DFT results

PBEsol gives a (101̄0)-oriented film of SrPt₂CuSi₂ (≈11-Å-thick layer, indices in the ordered crystal's lattice basis) (remark: doubtful) an average DOS within approximately ±0.2 eV of the Fermi level of 0.369 states/eV per atom. r2SCAN predicts that a neutral N vacancy in Zr8N2O (C2/m) (33-atom cell) has an average DOS within approximately ±0.4 eV of the Fermi level of 0.648 states/eV per atom. N12 gives LaScPd5PtSi (Cm) (remark: doubtful: it includes the strain energy of another functional's geometry) a mixing energy relative to La₂Pd₅PtSi and Sc₂Pd₅PtSi in the Cm structure of 17.57 meV atom⁻¹. PET-OMat-S (machine-learned potential) gives the (010) Nb₂WTiO₈ surface (Cmmm) (6.9-Å-thick slab) a surface energy γ of 0.6 J m⁻². PET-OMat-S (machine-learned potential) gives the (110) Zr₂Pt₂GaBi surface (I4̄2d) (6.7-Å-thick slab) a surface energy γ of 1.4 J m⁻². PBEsol predicts that Bi_Sb (9-fold site) in Pd₂Sb (Cc) (1 of 12 replaced) has an average DOS within approximately ±0.4 eV of the Fermi level of 0.292 states/eV per atom. HSE06 predicts that Ir₃PtAl₄ (P4/mmm) has an average DOS within approximately ±0.2 eV of the Fermi level of 0.134 states/eV per atom. HSE06 gives K2NaI3 (Immm) a calculated widest gap in the density of states around EF of 4.727 eV and a calculated HOMO-LUMO energy gap ΔEHL of 4.727 eV. r2SCAN+D3(BJ) predicts that Tl_In (site 2 of 3) in In₂GaAlSb₄ (P4̄m2) (1 of 8 replaced) has a calculated widest gap in the density of states around EF of 0.398 eV and a calculated HOMO-LUMO energy gap ΔEHL of 0.398 eV. r2SCAN gives Pb₄At₇I (Cm) a harmonic mean of the directional hole effective masses of 0.600 m₀. BEEF-vdW predicts that a sheet of VMn3Te8 has a work function of 5.0 eV. PBEsol gives the (010) Ga₅Ge surface (Cmmm) (6.0-Å-thick slab) a surface energy γ of 0.7 J m⁻².